Simulation summary

We ran r²SCAN on intermetallic Y2Co4AlGa3 (Amm2) (on the lattice of Y2Rh4AlGa3) and found that its calculated band gap is 0.0 eV.
We ran r²SCAN on B2PAs (P-4m2) and found that its calculated band gap is 1.3 eV.
We ran r²SCAN+D4 on CdAt2 (P42/nmc) and found that its calculated band gap is 1.6 eV.
We ran HSE06+D3(BJ) on InAsS3 (Cmc21) and found that its calculated band gap is 1.4 eV.